Computed values

Calculations on trigonal Co2Ga2Ge [P-3m1] with MACE-MPA-0 (machine-learned potential) yield a Hill-averaged shear modulus G_H of 65.42 GPa, a modulus of elasticity (Hill average) of 169.2 GPa, an elastic constant C11 of 216.2 GPa, an elastic constant C12 of 97.85 GPa, an elastic constant C13 of 88.15 GPa and an elastic constant C33 of 249.7 GPa.

With HSE06, we obtain for the (101) surface of tetragonal Ta5W4Al [P4/mmm] (9.6 Å slab) a theoretical band gap E_g of 0.00 eV.

With PBEsol, we obtain for Sr2V2O7 [C2/m] (remark: doubtful) an effective mass of electrons of 2.09 m0.

Calculations on Sb_As[0] (next to 3 Al and 1 In) in monoclinic ordered In0.25Al0.75As0.75Sb0.25 [Pm] (32 atoms per supercell) with HSE06 yield a theoretical widest DOS gap near the Fermi level E_F of 1.367 eV and a theoretical occupied-unoccupied gap of 1.367 eV.

Calculations on Ga_In (next to 1 As and 3 Sb) in rhombohedral ordered In0.75Al0.25As0.5Sb0.5 [R3m] (on 1 of 12 sublattice sites) with r²SCAN yield a ΔE_sub of -0.17 eV.

Calculations on the (110) surface of monoclinic Ti2Ru5Al3 [P2/m] (8.3 Å slab) with r²SCAN yield a theoretical band gap E_g of 0.00 eV.

With TM, we obtain for P_N (next to 1 S and 1 V) in triclinic VS2N3Cl2 [P-1] (16.7% P doping) a net magnetic moment of the simulation cell (spin only) of 2 Bohr magnetons.

Calculations on the (11-20) surface of trigonal InAlBP3 [P3m1] (9.3 Å slab) with rMS-RPBEl yield an ionization energy of 5.03 eV.

With r²SCAN, we obtain for hexagonal ScCuPb [P-62m] a DOS within ~0.4 eV of E_F of 0.245 states/eV per atom.

With HSE06, we obtain for Al_Zn in tetragonal Ti2RuZn [P4/mmm] (on 1 of 8 sublattice sites) a ΔE_sub of -0.36 eV.

Calculations on tetragonal Y3AuZn2 [P4/mmm] with PET-OMat-S (machine-learned potential) yield a ΔE_f of -0.55 eV/atom.

Calculations on Si_Se in cinnabar-type HgSe (3.7% Si doping) with HSE06+D3(BJ) (remark: doubtful) yield a theoretical widest DOS gap near the Fermi level E_F of 0.583 eV and a theoretical occupied-unoccupied gap of 0.583 eV. In experiments on undoped HgSe (F-43m), the band gap is 0.0 eV (zero-gap material).

With PBEsol, we obtain for Li_i[0] in orthorhombic ordered InP0.125As0.75Sb0.125 [Fmm2] (32-atom simulation cell, with respect to the elemental phases) (remark: doubtful) an E_form of -0.44 eV.

With SevenNet-0 (machine-learned potential), we obtain for the (100) surface of Ba2GaSnAs [P21/m] (15.0 Å film) a surface formation energy of 0.22 J m⁻².

With PBEsol, we obtain for the (0001) surface of MgPd3Au3 [P63/m] (9.3 Å film) a DOS within ~0.2 eV of E_F of 0.286 states/eV per atom.

Calculations on orthorhombic Mn2IrRh2PtAlGa [I212121] with HSE06 (remark: doubtful: it includes the strain energy of another functional's geometry) yield a mixing energy relative to Mn2IrRh2PtAl2 and Mn2IrRh2PtGa2 in the P-4m2 structure of -0.631 meV atom⁻¹.